DFT results

tetragonal Ti$_{2}$Ni$_{2}$CuAl$_{5}$ (100) surface (P4/mbm), 17.4 Å thick layer
functional: hybrid DFT (HSE06)
density of states within about 0.2 eV of the Fermi level: 0.300 states/eV per atom

hexagonal CrRu$_{3}$ (P$\bar{6}$m2)
functional: OFR2
density of states within about 0.2 eV of the Fermi level: 0.983 states/eV per atom
mean Fermi velocity: 4.342 10⁵ m/s

Fe (Fm-3m), (001) surface, 10.2 Å film
functional: DFT (LDA)
remark: doubtful
density of states within about 0.2 eV of the Fermi level: 1.417 states/eV per atom
spin polarisation near the Fermi level: -17.39 %
largest spin moment on one atom: 2.440 μB

tetragonal Ca$_{4}$ZnAl (110) surface (P4/mmm), 10.4 Å thick layer
functional: WC
remark: doubtful
density of states within about 0.2 eV of the Fermi level: 0.849 states/eV per atom

Au5Cu (P-62m), (10-10) surface, 8.5 Å film
functional: optB88-vdW
remark: doubtful
density of states within about 0.2 eV of the Fermi level: 0.306 states/eV per atom

rhombohedral CaGe$_{2}$As$_{2}$ (R$\bar{3}$m), 2D slab, number of layers: 3
functional: DFT (LDA)
density of states within about 0.2 eV of the Fermi level: 0.057 states/eV per atom

tetragonal Hf$_{3}$FeRh$_{2}$ (110) surface (P4/mmm), 8.8 Å thick layer
functional: DFT (LDA)
remark: doubtful
density of states within about 0.2 eV of the Fermi level: 0.588 states/eV per atom
largest spin moment on one atom: 0.004 μB

orthorhombic La$_{2}$Pd$_{2}$Cu (Immm)
functional: HISS+SOC
density of states within about 0.2 eV of the Fermi level: 0.580 states/eV per atom

monoclinic NbW$_{4}$S$_{8}$Se$_{2}$ (Cm), 2D slab, 1-layer-thick film
functional: DFT (r2SCAN)
density of states within about 0.2 eV of the Fermi level: 0.238 states/eV per atom

hexagonal MnFe (11$\bar{2}$0) surface (P$\bar{6}$m2), 6.1 Å thick layer
functional: DFT-PBEsol
remark: doubtful
density of states within about 0.2 eV of the Fermi level: 1.263 states/eV per atom
spin polarisation near the Fermi level: 7.46 %
largest spin moment on one atom: 2.874 μB

PtAg$_{5}$, (10$\bar{1}$0)-oriented slab, ~13 Å slab cut parallel to {11-20} of the hexagonal parent structure, with Hg occupying the outermost Ag sites
functional: DFT (r2SCAN)
density of states within about 0.2 eV of the Fermi level: 0.296 states/eV per atom

Co2Pt2NiAl (P4mm)
functional: DFT-PBEsol
density of states within about 0.2 eV of the Fermi level: 0.971 states/eV per atom
spin polarisation near the Fermi level: -43.01 %
shear modulus (Hill average): 102.7 GPa
Young's modulus (Hill average): 267.2 GPa
elastic constant C11: 389.1 GPa
elastic constant C12: 118.5 GPa

monoclinic Pt$_{5}$Ge$_{2}$ (001) surface (C2/c), 11.1 Å thick layer
functional: HISS
density of states within about 0.2 eV of the Fermi level: 0.371 states/eV per atom

RhCo3 (P4/mmm), (110) surface, 3.6 Å film
functional: DFT-PBEsol
density of states within about 0.2 eV of the Fermi level: 1.411 states/eV per atom
spin polarisation near the Fermi level: -43.26 %
largest spin moment on one atom: 1.832 μB

tetragonal SrMg$_{2}$Ag$_{4}$ (100) surface (I4/mmm), 14.3 Å thick layer
functional: DFT-PBEsol
density of states within about 0.2 eV of the Fermi level: 0.457 states/eV per atom

rhombohedral SrPtAl$_{2}$ (11$\bar{2}$0) surface (R$\bar{3}$m), 10.8 Å thick layer
functional: hybrid DFT (HSE06)
remark: doubtful
density of states within about 0.2 eV of the Fermi level: 0.540 states/eV per atom

tetragonal SmOBr (100) surface (P4/nmm), 3.9 Å thick layer
functional: PBEsol+SOC
density of states within about 0.2 eV of the Fermi level: 2.369 states/eV per atom
largest spin moment on one atom: 5.013 μB
largest orbital moment on one atom, in size: 1.851 μB

NiZrGeAs (P4/nmm), (100) surface, 5.6 Å film
functional: GAM
density of states within about 0.2 eV of the Fermi level: 0.957 states/eV per atom

cubic Cs$_{2}$TcBr$_{6}$ (110) surface (Fm$\bar{3}$m), 7.4 Å thick layer
functional: DFT-PBEsol
density of states within about 0.2 eV of the Fermi level: 1.520 states/eV per atom

FeCo3Ni2 (P3m1), (11-20) surface, 7.4 Å film
functional: DFT-PBEsol
density of states within about 0.2 eV of the Fermi level: 1.210 states/eV per atom
spin polarisation near the Fermi level: -72.87 %
largest spin moment on one atom: 2.928 μB

tetragonal V$_{5}$Cr$_{4}$Ni (101) surface (P4/mmm), 11.3 Å thick layer
functional: DFT (LDA)
density of states within about 0.2 eV of the Fermi level: 1.104 states/eV per atom

tetragonal SrMoNiP$_{2}$ (100) surface (I$\bar{4}$m2), 3.9 Å thick layer
functional: TM
density of states within about 0.2 eV of the Fermi level: 0.401 states/eV per atom
spin polarisation near the Fermi level: -52.35 %

tetragonal MgLaPd$_{2}$Zn (100) surface (I$\bar{4}$m2), 6.0 Å thick layer
functional: DFT-PBEsol
density of states within about 0.2 eV of the Fermi level: 0.402 states/eV per atom

tetragonal CaFePN (100) surface (P4/nmm), 7.3 Å thick layer
functional: DFT-PBEsol
density of states within about 0.2 eV of the Fermi level: 0.583 states/eV per atom
spin polarisation near the Fermi level: -36.36 %
largest spin moment on one atom: 1.038 μB